Simulation summary

Compound, Space group, System, Theory, Remark, Result
BN (boron nitride), No. 216, "Cl(N), charge-neutral", HSE06 (partly with r2SCAN force constants) + T-matrix and Boltzmann transport, "the same calculation in r2SCAN missed its lab check; from a small supercell, whose images affect the defect strongly", critical defect density nc for a 10% loss of lattice thermal conductivity (LTC) at 300 K 3.8e+18 per cm³; critical defect density nc for a 50% loss of lattice thermal conductivity (LTC) at 300 K 6.5e+19 per cm³
aminated monoclinic-phase HfO₂(001) surface with 3.8 nm⁻² bridging NH₂ plus 3.8 nm⁻² bridging OH, -, "band of the antisymmetric N-H stretch of weakly hydrogen-bonded NH2 bonded to two Hf (one mode per cell) at the reacting site after the step N-H* + MoO2Cl2 → N-MoO2Cl* + HCl, 1.1 nm² per periodic cell", rev-vdW-DF2, the product may have lower forms, mean length of the bonds involved in the stretch 1.026 Å
H-covered Ge(001)-2×1, -, "reaction Cl(g) + H* → HCl(g) (abstraction by a radical) at a surface Sn atom next to Ge, in-plane supercell area 2.56 nm²", HSE06-D3(BJ)//r2SCAN+rVV10, r2SCAN+rVV10 missed its lab check on barriers; no saddle was found, "Ea,overall incl. desorption (largest energy increase from any state to a later one) 0.24 eV"
hydrogen-passivated Si₀.₅Ge₀.₅(100)-2×1 surface with a single H bonded to every dimer atom, -, "etch step Cl2(g) → Cl (on the site's neighbour Ge) + Cl (on the site's own Si), with the surface's Si-Ge parted (the first reaction of Cl2 near the Si-Si back bond of (*Ge)(*GeH)(*Si)SiH), at a site with one Si that starts bonded to H at 1.49, Si at 2.36, Ge at 2.40 and Ge at 2.45 Å, 1.22 nm² cell", transition-state theory on HSE06-D3(BJ)//r2SCAN+rVV10, r2SCAN+rVV10 missed its lab check on barriers; another bond may react more easily; one random arrangement of the alloy, log10(r/s⁻¹) for barrier crossing per vacant site from the gas at 1 Torr and 25 °C -2.4; log10(r/s⁻¹) for barrier crossing per vacant site from the gas at 1 Torr and 250 °C -0.1; log10(r/s⁻¹) for barrier crossing per vacant site from the gas at 1 Torr and 600 °C 1.3; log10 of the rate constant in s⁻¹ for reaction from the adsorbed state at 25 °C 3.4; log10 of the rate constant in s⁻¹ for reaction from the adsorbed state at 250 °C 7.3; log10 of the rate constant in s⁻¹ for reaction from the adsorbed state at 600 °C 9.3
exit-channel complex of the gas-phase BHCl₂ + AlH₃ → BH₂Cl + AlH₂Cl ligand exchange, -, singlet state, r2SCAN-D4//ωB97X-D3(BJ), not checked against measurements, enthalpy at 298 K with respect to the infinitely separated reactants -221.3 kJ/mol
Ga vacancy with added 2 H near the interface of pseudomorphic Al0.25Ga0.75N on GaN(0001), -, "4.2 Å into the Al0.25Ga0.75N from interface 1, the Ga face, (0001), of GaN against Al0.25Ga0.75N", r²SCAN, one site in one model; the same calculation in HSE06 missed its lab check, "Et − Ev (0/-1), GaN 0.71 eV"
Fe2/4H-SiC(0001):H (one H on each top-layer Si), -, "lowest-energy motif found, surface reactions not excluded", rev-vdW-DF2, "the same calculation in r2SCAN+rVV10 missed its lab check; it reacts with the surface, and a lower structure may well be missing", island binding energy per atom with respect to well-separated adatoms (> 0 if bound) 0.53 eV; formation energy per atom relative to the bulk metal 2.44 eV; binding energy per atom relative to free atoms (positive = bound) 2.59 eV
"amorphous multicomponent oxide with In, Ga and Zn cations in a mole ratio of 2:1:3", -, metal with a share of the trapped electrons at interstitial H (charge -1; with two electrons trapped on metals), r2SCAN ΔSCF, "not checked against measurements; a learned potential made the glass; without the cell's charged background, about 0.2 eV higher per unit of positive charge; some sites may ionize in a larger cell; some sites aren't minima in HSE06; most sites include a lasting rearrangement of the glass; most sites are probably less stable than at charge +1", "average In 3d chemical shift at 29 indium sites from the mean indium binding energy in the defect-free film -0.43 eV; In 3d BE shift vs. the defect-free film's In mean (lowest of 29 In sites) -1.04 eV; highest In 3d core-level shift among 29 In sites, relative to the mean In 3d binding energy of the defect-free film 0.17 eV; mean shift in In 3d core-electron binding energy (ΔCEBE) across the 6 sites whose first coordination shell is 3 O, measured from the In average in the defect-free film -0.33 eV; mean shift in In 3d core-electron binding energy (ΔCEBE) across the 15 sites whose first coordination shell is 4 O, measured from the In average in the defect-free film -0.32 eV; mean shift in In 3d core-electron binding energy (ΔCEBE) across the 7 sites whose first coordination shell is 5 O, measured from the In average in the defect-free film -0.71 eV"
OH⁻-induced rupture of the Si–Si bond in the model silicon cluster Si(OH)₃-Si(OH)₃ in water, -, "3 additional explicit H₂O, etchant at 1 mol L⁻¹, associative reaction path", r2SCAN-D4/SMD//B3LYP-D4, this method missed its lab check, "G_rel of the product complex (25 °C, reference: infinitely separated reactants) -166.4 kJ/mol"
"amorphous multicomponent oxide with In, Ga and Zn cations in a mole ratio of 1:3:6", -, "O atom (bonded to 2 Ga and 1 Zn; 3.41 Å from the defect) at an O vacancy (charge 0; the missing O was bonded to 1 Ga and 3 Zn; nearest metals Zn at 1.4 Å, Ga at 1.6 Å, Zn at 2.4 Å, Zn at 2.6 Å and Zn at 3.3 Å)", r²SCAN, such values missed their lab check; a learned potential made the glass; includes a lasting rearrangement of the glass, oxygen-17 quadrupolar coupling C_Q 5.50 MHz; electric-field-gradient (EFG) asymmetry η 0.48
gas-phase reaction SiBr₂(NH₂)₂ + NH₃ → SiBr(NH₂)₃ + HBr, -, -, PW6B95-D3(BJ)//ωB97X-D3(BJ), the same calculation in ωB97M-V missed its lab check on activation energies; the saddle lies below the separated products; a lower saddle may exist, ΔH‡(298 K) relative to separated reactants on the singlet surface -1.0 kJ/mol
pristine Ir(111), -, "surface Ir atom (bonded to 9 Ir, and to Cl of the adsorbate; level with the adsorbate-free surface's top heavy atom; one of 3 alike) beside the adsorbed product of the step TiCl4 → TiCl3* + Cl*, adsorbed at a surface density of 0.98 × 10¹⁴ per cm²", r2SCAN on r2SCAN+rVV10 geometries, the product may have lower forms, Bader charge on Ir in the ground state 0.05 e; q_Bader(Ir) with the core hole (hole charge included) -0.11 e; max–min spread in initial-state Ir 4f7/2 chemical shifts among like atoms 0.10 eV